Computed values

At the r2SCAN level, purple plague (AuAl₂) (Fm3̄m, #225) (+4.5% shear strain between [001] and [110]) shows a reflectivity at 589 nm of 49.52 %, a refractive index at 589 nm of 0.792, an imaginary refractive index (589 nm) of 1.750, a refractive index at 193 nm of 0.919 and an imaginary refractive index (193 nm) of 2.031.
According to HSE06, Sr6In2O (Fm-3m) has a N(E) within ~0.2 eV of EF of 1.008 states/eV per atom, an elastic stiffness c11 of 19.90 GPa, an elastic stiffness c12 of 31.03 GPa and an elastic stiffness c44 of 23.23 GPa.
According to WC, PdK₂H₃Cl (Amm2, #38) has a theoretical Eg^dir of 2.292 eV.
According to SevenNet-l3i5 (machine-learned potential), HgZn₂SSe₂ (Cmc2₁, #36) has an E_f of -0.5 eV/atom.
According to PBEsol, Fe5CoNi2 (I4/mmm) (-1% biaxial strain in the (001) plane) has an average volume per atom of 11 A^3/atom.
At the LDA level, α′-Ag3In (Pm-3m) (+1.2% uniaxial strain along [111]) shows a N(E) within ~0.2 eV of EF of 0.302 states/eV per atom, an average vF of 12.28 10⁵ m/s, an energy difference ΔE with respect to the unstrained lattice of 1.103 meV per atom and a stress along the uniaxial loading direction (positive for tension) of 1.694 GPa.
At the PBEsol level, ordered In₀.₆₂₅Ga₀.₃₇₅N (C222, #21) shows an E_onset (α = 10 μm⁻¹) of 2.812 eV, a reflectivity at 589 nm of 29.57 %, a refractive index at 589 nm of 3.364, an imaginary refractive index (589 nm) of 0.246, a refractive index at 193 nm of 1.583 and an imaginary refractive index (193 nm) of 2.176.
According to BEEF-vdW, Cs2CuMnI5Cl (Fmm2) (spins parallel) has an average volume per atom of 42 A^3/atom.